Simulation summary

| Crystal | Symmetry | Case | Theory | Remark | Result |
|---|---|---|---|---|---|
| AgAlSnTe4 | I-4 | electrons | HSE06 with spin–orbit coupling | - | maximum S²σ/τ at 300 K for abs(S) ≥ 100 μV/K 2.5 ×10¹⁰ W/(m K² s); maximum S²σ/τ at 600 K for abs(S) ≥ 100 μV/K 7.2 ×10¹⁰ W/(m K² s); maximum S²σ/τ at 900 K for abs(S) ≥ 100 μV/K 22 ×10¹⁰ W/(m K² s) |
| ordered Mg0.5Cd0.5Se | Pmc21 | conduction electrons | r²SCAN with spin–orbit coupling | - | highest power factor normalised by the relaxation time at 300 K 1.7 ×10¹⁰ W/(m K² s); highest power factor normalised by the relaxation time at 600 K 4.6 ×10¹⁰ W/(m K² s); highest power factor normalised by the relaxation time at 900 K 8.3 ×10¹⁰ W/(m K² s) |
| BiGeF5 | P1 | hole-type charge carriers | HSE06 with spin–orbit coupling | - | highest power factor normalised by the relaxation time at 300 K 8.1 ×10¹⁰ W/(m K² s); highest power factor normalised by the relaxation time at 600 K 11 ×10¹⁰ W/(m K² s); highest power factor normalised by the relaxation time at 900 K 12 ×10¹⁰ W/(m K² s) |
| Mg2ZnF6 | Pnnm | hole-type charge carriers | HSE06 with spin–orbit coupling | The holes are so heavy that they may hop rather than move in bands, which the calculation assumes | highest power factor normalised by the relaxation time at 300 K 12 ×10¹⁰ W/(m K² s); highest power factor normalised by the relaxation time at 600 K 11 ×10¹⁰ W/(m K² s); highest power factor normalised by the relaxation time at 900 K 8.5 ×10¹⁰ W/(m K² s) |
| Ba2PtO3 | Immm | electrons | r²SCAN with spin–orbit coupling | The undoped crystal's own electrons and holes change the coefficient by 10 μV/K or more up to 10¹⁹ per cm³ at 600 K and up to 10²⁰ at 900 K, and the second set's often at heavier doping and lower temperature too. Those values hang on the gap, and on giving electrons and holes the same relaxation time. r2SCAN usually makes a gap too narrow. HSE06 gives these bands a gap of 1.71 eV | highest power factor normalised by the relaxation time at 300 K 29 ×10¹⁰ W/(m K² s); highest power factor normalised by the relaxation time at 600 K 64 ×10¹⁰ W/(m K² s); highest power factor normalised by the relaxation time at 900 K 91 ×10¹⁰ W/(m K² s) |
| rock salt CsF | Fm-3m | conduction electrons | HSE06 with spin–orbit coupling | - | highest power factor normalised by the relaxation time at 300 K 8.7 ×10¹⁰ W/(m K² s); highest power factor normalised by the relaxation time at 600 K 30 ×10¹⁰ W/(m K² s); highest power factor normalised by the relaxation time at 900 K 58 ×10¹⁰ W/(m K² s) |
| BaAg2SiTe2Se2 | C2 | conduction electrons | HSE06 with spin–orbit coupling | - | highest power factor normalised by the relaxation time at 300 K 3.5 ×10¹⁰ W/(m K² s); highest power factor normalised by the relaxation time at 600 K 13 ×10¹⁰ W/(m K² s); highest power factor normalised by the relaxation time at 900 K 22 ×10¹⁰ W/(m K² s) |
| CsIOF4 | Pnma | holes | r²SCAN with spin–orbit coupling | The holes are so heavy that they may hop rather than move in bands, which the calculation assumes | highest power factor normalised by the relaxation time at 300 K 4.9 ×10¹⁰ W/(m K² s); highest power factor normalised by the relaxation time at 600 K 4.7 ×10¹⁰ W/(m K² s); highest power factor normalised by the relaxation time at 900 K 4.2 ×10¹⁰ W/(m K² s) |
| Ca2HfO4 | Pbam | hole-type charge carriers | HSE06 with spin–orbit coupling | - | highest power factor normalised by the relaxation time at 300 K 12 ×10¹⁰ W/(m K² s); highest power factor normalised by the relaxation time at 600 K 22 ×10¹⁰ W/(m K² s); highest power factor normalised by the relaxation time at 900 K 27 ×10¹⁰ W/(m K² s) |
| Zr2Pd2InSb | I-42d | hole-type charge carriers | HSE06 with spin–orbit coupling | - | maximum S²σ/τ at 300 K for abs(S) ≥ 100 μV/K 13 ×10¹⁰ W/(m K² s) |
| monoclinic Cu2GeS3 | - | hole-type charge carriers | r²SCAN with spin–orbit coupling | The undoped crystal's own electrons and holes change the coefficient by 10 μV/K or more up to 10¹⁹ per cm³ at 600 K and up to 10¹⁹ at 900 K, and the second set's often at heavier doping and lower temperature too. Those values, of which some even have their sign reversed, hang on the gap, and on giving electrons and holes the same relaxation time. r2SCAN usually makes a gap too narrow. HSE06 gives these bands a gap of 1.20 eV | highest power factor normalised by the relaxation time at 300 K 16 ×10¹⁰ W/(m K² s); highest power factor normalised by the relaxation time at 600 K 41 ×10¹⁰ W/(m K² s); highest power factor normalised by the relaxation time at 900 K 60 ×10¹⁰ W/(m K² s) |
| Ag2GeTe2Se | Cmc21 | conduction electrons | HSE06 with spin–orbit coupling | - | maximum S²σ/τ at 300 K for abs(S) ≥ 100 μV/K 1.2 ×10¹⁰ W/(m K² s); maximum S²σ/τ at 600 K for abs(S) ≥ 100 μV/K 13 ×10¹⁰ W/(m K² s) |
| CaTeO4 | Pbcn | conduction electrons | r²SCAN with spin–orbit coupling | - | highest power factor normalised by the relaxation time at 300 K 3.0 ×10¹⁰ W/(m K² s); highest power factor normalised by the relaxation time at 600 K 8.3 ×10¹⁰ W/(m K² s); highest power factor normalised by the relaxation time at 900 K 14 ×10¹⁰ W/(m K² s) |
| wolframite-type ScTaO4 | P2/c | holes | HSE06 with spin–orbit coupling | - | highest power factor normalised by the relaxation time at 300 K 21 ×10¹⁰ W/(m K² s); highest power factor normalised by the relaxation time at 600 K 39 ×10¹⁰ W/(m K² s); highest power factor normalised by the relaxation time at 900 K 45 ×10¹⁰ W/(m K² s) |
| Ba3MoO6 | R-3 | hole-type charge carriers | HSE06 with spin–orbit coupling | The holes are so heavy that they may hop rather than move in bands, which the calculation assumes | highest power factor normalised by the relaxation time at 300 K 9.1 ×10¹⁰ W/(m K² s); highest power factor normalised by the relaxation time at 600 K 14 ×10¹⁰ W/(m K² s); highest power factor normalised by the relaxation time at 900 K 15 ×10¹⁰ W/(m K² s) |
| Ca3ZnO4 | P4/mmm | hole-type charge carriers | HSE06 with spin–orbit coupling | - | highest power factor normalised by the relaxation time at 300 K 38 ×10¹⁰ W/(m K² s); highest power factor normalised by the relaxation time at 600 K 63 ×10¹⁰ W/(m K² s); highest power factor normalised by the relaxation time at 900 K 76 ×10¹⁰ W/(m K² s) |
| Sr3P4 | Fdd2 | conduction electrons | r²SCAN with spin–orbit coupling | The undoped crystal's own electrons and holes change the coefficient by 10 μV/K or more up to 10¹⁸ per cm³ at 900 K, and the second set's often at heavier doping and lower temperature too. Those values hang on the gap, and on giving electrons and holes the same relaxation time. r2SCAN usually makes a gap too narrow. HSE06 gives these bands a gap of 1.49 eV | highest power factor normalised by the relaxation time at 300 K 11 ×10¹⁰ W/(m K² s); highest power factor normalised by the relaxation time at 600 K 27 ×10¹⁰ W/(m K² s); highest power factor normalised by the relaxation time at 900 K 39 ×10¹⁰ W/(m K² s) |
| La3YS6 | R-3 | conduction electrons | HSE06 with spin–orbit coupling | - | highest power factor normalised by the relaxation time at 300 K 13 ×10¹⁰ W/(m K² s); highest power factor normalised by the relaxation time at 600 K 19 ×10¹⁰ W/(m K² s); highest power factor normalised by the relaxation time at 900 K 21 ×10¹⁰ W/(m K² s) |
| Cu2MgSnS4 | I-42m | electrons | r²SCAN with spin–orbit coupling | The undoped crystal's own electrons and holes change the coefficient by 10 μV/K or more up to 10¹⁸ per cm³ at 900 K, and the second set's often at heavier doping and lower temperature too. Those values hang on the gap, and on giving electrons and holes the same relaxation time. r2SCAN usually makes a gap too narrow. HSE06 gives these bands a gap of 1.47 eV | maximum S²σ/τ at 300 K for abs(S) ≥ 100 μV/K 1.6 ×10¹⁰ W/(m K² s); maximum S²σ/τ at 600 K for abs(S) ≥ 100 μV/K 4.3 ×10¹⁰ W/(m K² s); maximum S²σ/τ at 900 K for abs(S) ≥ 100 μV/K 12 ×10¹⁰ W/(m K² s) |
| PbZrO3 | Imma | hole-type charge carriers | HSE06 with spin–orbit coupling | - | highest power factor normalised by the relaxation time at 300 K 8.6 ×10¹⁰ W/(m K² s); highest power factor normalised by the relaxation time at 600 K 26 ×10¹⁰ W/(m K² s); highest power factor normalised by the relaxation time at 900 K 40 ×10¹⁰ W/(m K² s) |
| CuAu-ordered InGaP2 | P-4m2 | electrons | HSE06 with spin–orbit coupling | - | highest power factor normalised by the relaxation time at 300 K 6.7 ×10¹⁰ W/(m K² s); highest power factor normalised by the relaxation time at 600 K 33 ×10¹⁰ W/(m K² s); highest power factor normalised by the relaxation time at 900 K 80 ×10¹⁰ W/(m K² s) |
| Y3ScO6 | R-3 | hole-type charge carriers | HSE06 with spin–orbit coupling | The holes are so heavy that they may hop rather than move in bands, which the calculation assumes | highest power factor normalised by the relaxation time at 300 K 13 ×10¹⁰ W/(m K² s); highest power factor normalised by the relaxation time at 600 K 16 ×10¹⁰ W/(m K² s); highest power factor normalised by the relaxation time at 900 K 16 ×10¹⁰ W/(m K² s) |
| BaAgVS4 | P21/m | hole-type charge carriers | HSE06 with spin–orbit coupling | - | highest power factor normalised by the relaxation time at 300 K 11 ×10¹⁰ W/(m K² s); highest power factor normalised by the relaxation time at 600 K 25 ×10¹⁰ W/(m K² s); highest power factor normalised by the relaxation time at 900 K 34 ×10¹⁰ W/(m K² s) |
| Y4Si2O7S3 | I41/amd | electrons | r²SCAN with spin–orbit coupling | - | highest power factor normalised by the relaxation time at 300 K 5.6 ×10¹⁰ W/(m K² s); highest power factor normalised by the relaxation time at 600 K 9.3 ×10¹⁰ W/(m K² s); highest power factor normalised by the relaxation time at 900 K 10 ×10¹⁰ W/(m K² s) |